Calculated properties

[r²SCAN] InGaZnO4 in a low-density amorphous state at 5.24 g/cm³, O atom (bonded to 2 In, 1 Ga and 1 Zn; 3.06 Å from the defect) at an O vacancy holding one H (charge +1; as H on metal; the missing O was bonded to 2 In and 2 Zn; nearest metals In at 2.0 Å, Zn at 2.2 Å, In at 2.2 Å, Zn at 2.3 Å and Ga at 3.4 Å) (remark: such values missed their lab check; a learned potential made the glass): C_Q(¹⁷O) = -2.57 MHz, EFG asymmetry parameter η = 0.84